| Formula | Symmetry | Method | Hole effective mass (harmonic mean over directions) [mₑ] | Energy relative to the composition-weighted average of LiCuGa₂Se₄ and LiCuGa₂S₄ in their I4̄ forms [meV/atom] |
|---|---|---|---|---|
| triclinic LiCuGa₂SeS₃ | No. 1 | r2SCAN+rVV10 | 0.636 | 3.765 |